Formula, Symmetry, Theory, Calculated bandgap energy [eV]
Cl2S2Ta, #12, HSE06 hybrid DFT, 2.25